{"formula": "BeSnP2(010) surface", "sg": "Pna2_1", "case": "slab: large", "xc": "the study of adsorption in HSE06 (starting from r²SCAN+rVV10's structures)", "adsorption energy E_ads of CO calculated with the HSE06 hybrid functional [eV]": -0.49}
{"formula": "BaSrBe4N4", "sg": "I4/mcm", "xc": "r²SCAN+rVV10", "E_form [eV per atom]": -1.22}
{"formula": "BiScSe3", "sg": "Pnma", "xc": "r²SCAN+rVV10", "shear modulus of elasticity [GPa]": 20, "modulus of elasticity [GPa]": 51}
{"formula": "Ga36AsN35", "sg": "P3m1", "case": "hydrogen interstitial defect (H_{i})", "xc": "the study of a defect (r²SCAN, against HSE06's band edges)", "defect formation energy E_f (EF at midgap, most favorable chemical potentials) [eV]": 1.80}
{"formula": "La2Ir", "sg": "R-3m", "xc": "r2SCAN", "remark": "the magnetic order is undecided", "net magnetization [μ_B/atom]": 0.13}
{"formula": "Y2RuCu", "sg": "Fm-3m", "case": "(110) surface", "xc": "r2SCAN", "remark": "on (110), C next to Ru and Y, H to Ru", "kinetic barrier to dissociative adsorption of CH4 gas with the r2SCAN meta-GGA [eV]": 0.54, "r2SCAN CH4* dissociation barrier [eV]": 0.69, "r²SCAN transition state energy for dissociative chemisorption of CH4 [eV]": 0.54}
{"formula": "FePt2Zn", "sg": "P4/mmm", "xc": "r2SCAN", "maximum local magnetic moment [μB]": 3.35, "net magnetization [T]": 0.77, "spin polarization ratio at the Fermi energy (absolute value) [%]": 39, "energy gain of the FM state over the most stable alternative spin configuration [meV per magnetic atom]": 45}
{"formula": "Li3Zn4AsS8", "sg": "P-4", "xc": "r2SCAN", "shear modulus of elasticity [GPa]": 23, "modulus of elasticity [GPa]": 60}
{"formula": "Cs15KLi16Co7O28(CO4)", "sg": "P1", "xc": "r²SCAN+U", "average volume per atom [Å^3/atom]": 16.1}
{"formula": "Y3SbO6", "sg": "I2_13", "xc": "HSE06", "average volume per atom [Å^3/atom]": 15.1}
{"formula": "CoIr14Ga16", "sg": "Fm-3m", "xc": "r2SCAN", "shear modulus of elasticity [GPa]": 82, "modulus of elasticity [GPa]": 219}
{"formula": "ScTaGe", "sg": "I4/mmm", "xc": "r2SCAN", "mass per unit volume [g cm⁻³]": 8.74, "E_compound − E_competing phases [meV atom⁻¹]": 23, "cohesive energy of the solid [eV per atom]": 5.93, "density of states at the Fermi energy [per eV per atom]": 0.67}
{"formula": "NaCaMgZrCo3Si3", "sg": "P4mm", "xc": "r²SCAN+rVV10", "incompressibility [GPa]": 46}
{"formula": "hcp Zr(10-11) surface", "xc": "r2SCAN", "E_vac − EF [eV]": 3.81, "experiment": "Zr (P63/mmc): work function = 4.05 eV (thermionic)"}
{"formula": "Ce7Y2Pt2Pa2O24", "sg": "Cm", "xc": "HSE06", "calculated direct band gap [eV]": 2.24}
{"formula": "GaAlSbAs", "sg": "I2_12_12_1", "xc": "r²SCAN+rVV10", "mass per unit volume [g cm⁻³]": 4.77, "E_compound − E_competing phases [meV atom⁻¹]": 56, "cohesive energy of the solid [eV per atom]": 3.51}